First-principles data

PBEsol gives orthorhombic NaCuSe (Cmme, orthorhombic) ((001) in-plane biaxial strain of +2%) a maximum distance from Cu to its first-shell neighbors of 2.254 Å and a strain perpendicular to the (001) plane of -4.090 %. r2SCAN gives orthorhombic CaCu4SbAs (Cmmm, orthorhombic) (at p = 12 GPa) a maximum distance from Cu to its first-shell neighbors of 2.777 Å and a volume strain ε_V of -9.980 %. r2SCAN gives orthorhombic ZrCuAl (Imma, orthorhombic) (under uniaxial strain of +1.5% in the [010] direction) a maximum distance from Cu to its first-shell neighbors of 2.579 Å and an average transverse strain of -0.300 %. r2SCAN gives orthorhombic Zr2MnCu (Immm, orthorhombic) ((001) in-plane biaxial strain of -3%) a maximum distance from Cu to its first-shell neighbors of 3.296 Å and a strain perpendicular to the (001) plane of 3.474 %. PBEsol gives orthorhombic CoNiAgCu (Pmm2, orthorhombic) (under uniaxial strain of +0.5% in the [001] direction) a maximum distance from Cu to its first-shell neighbors of 2.590 Å and an average transverse strain of -0.173 %. r2SCAN gives orthorhombic BaCu2Se2 (Pnma, orthorhombic) a maximum distance from Cu to its first-shell neighbors of 2.738 Å. r2SCAN gives η2-AlCu ((001) in-plane biaxial strain of +1.5%) a maximum distance from Cu to its first-shell neighbors of 2.714 Å and a strain perpendicular to the (001) plane of -0.937 %. r2SCAN gives BaCu3O4 (Cmmm) a maximum distance from Cu to its first-shell neighbors of 1.941 Å.